Calculated properties

According to r2SCAN+rVV10, S on O's site near the interface of amorphous SiO2 on monolayer MoS2 (2.5 Å into the amorphous SiO2 from interface 2, at a site bonded to 2 Si) (remark: one site in one model; shallow levels aren't counted) has a charge state of lowest formation energy for EF from Ev to Ec of monolayer MoS2 of 0.00 e.